Relaxed structures from a DFT study of these cases:
- tetrakis(ethylmethylamido)hafnium adsorbed on bare NiAl(110)
- the reaction Hf(NEtMe)4 → Hf(NEtMe)3* + NEtMe* (Hf(NEtMe)4 = tetrakis(ethylmethylamido)hafnium) on bare NiAl(110)
- the reaction Hf(NEtMe)4 → C12H31HfN4* + H* (by C-H scission; Hf(NEtMe)4 = tetrakis(ethylmethylamido)hafnium) on bare NiAl(110)

They can include metastable forms and reference structures, such as a clean host or a free molecule. Learned potentials proposed many of the starting structures, and made any amorphous part.

A slab (Al32C12H32HfN4Ni32), relaxed in r2SCAN+rVV10 with the first 32 atoms held:
113
Lattice="11.4299 0 0 -5.7149 8.0822 0 0 0 30" pbc="T T F"
Al 1.429 0 6
Al 4.286 0 6
Al 7.144 0 6
Al 10.001 0 6
Ni 0 2.021 6
Ni 2.858 2.021 6
Ni 5.715 2.021 6
Ni 8.572 2.021 6
Al -1.429 4.041 6
Al 1.429 4.041 6
Al 4.286 4.041 6
Al 7.144 4.041 6
Ni -2.858 6.062 6
Ni 0 6.062 6
Ni 2.858 6.062 6
Ni 5.715 6.062 6
Ni 0 0 8.021
Ni 2.858 0 8.021
Ni 5.715 0 8.021
Ni 8.572 0 8.021
Al -1.429 2.021 8.021
Al 1.429 2.021 8.021
Al 4.286 2.021 8.021
Al 7.144 2.021 8.021
Ni -2.858 4.041 8.021
Ni 0 4.041 8.021
Ni 2.858 4.041 8.021
Ni 5.715 4.041 8.021
Al -4.286 6.062 8.021
Al -1.429 6.062 8.021
Al 1.429 6.062 8.021
Al 4.286 6.062 8.021
Al 4.287 0 10.032
Al 10.001 0 10.044
Ni 2.842 2.006 9.998
Ni 5.722 2.004 9.983
Ni 8.621 2.018 10.047
Al 1.429 4.041 10.008
Al 4.28 4.022 10.03
Al 7.144 4.042 9.994
Al -1.423 4.06 10.03
Ni -2.864 6.079 9.984
Ni 0.016 6.076 9.998
Ni 5.666 6.065 10.047
Al 1.402 0.003 10.054
Ni -0.041 2.02 10.051
Ni 2.898 6.062 10.05
Al 1.455 8.08 10.054
Ni 2.867 0.001 11.939
Ni 5.706 -0.001 11.94
Ni 2.834 4.023 11.909
Ni 5.735 4.022 11.882
Ni 0.025 4.06 11.909
Ni 8.552 4.061 11.882
Ni 11.341 0.008 12.014
Al 7.142 2.002 12.036
Al -4.285 6.081 12.036
Ni 2.946 8.075 12.014
Al 1.419 2 12.081
Al 4.29 2.02 12.104
Al -1.432 6.063 12.104
Al 1.439 6.083 12.082
Al -1.444 2.08 12.475
Al 4.301 6.002 12.477
H -0.259 3.956 14.275
H 3.12 4.127 14.281
H 6.988 0.274 14.496
N -1.531 2.269 14.498
H 7.784 2.332 14.519
N 4.392 5.815 14.501
H 6.507 5.754 14.517
H -4.13 7.819 14.496
H 8.544 3.92 14.569
H 5.748 4.164 14.57
Hf 10.004 0.001 14.834
H 0.514 2.522 14.928
C 8.633 2.883 14.926
C 5.659 5.202 14.926
H 2.348 5.561 14.936
C -0.404 3.114 14.979
C 3.266 4.969 14.984
C 1.596 0.026 15.551
H 2.048 1.035 15.566
H 0.811 7.054 15.562
C 1.264 8.063 15.55
H 5.109 1.004 15.805
H -2.246 7.088 15.798
N 0.218 0.11 16.03
H 8.533 2.866 16.015
H 5.761 5.22 16.015
N 2.643 7.975 16.026
C 6.064 0.921 16.331
C -3.201 7.166 16.325
H 6.494 1.92 16.416
H 4.196 3.593 16.392
C -0.563 3.713 16.371
C 3.43 4.369 16.375
H -1.329 4.489 16.391
H -3.628 6.165 16.404
H 2.489 3.896 16.665
H 0.379 4.186 16.657
H -0.811 2.969 17.127
H 3.68 5.113 17.131
H 5.857 0.551 17.337
H -2.995 7.53 17.333
C 0.175 0.531 17.42
C 2.688 7.55 17.415
H 0.858 1.376 17.589
H 2.005 6.703 17.582
H 10.606 0.861 17.706
H 3.687 7.218 17.697
H 8.11 0.268 18.108
H -5.245 7.81 18.11
